Computed values

Rb2O2H2SeCl4 (space group Cmc2_1) by HSE06 => calculated least direct gap 4.08 eV, calculated band gap with spin-orbit coupling 3.76 eV
BaZnAm2O5 (space group I4/mcm) by HSE06 => calculated least direct gap 2.60 eV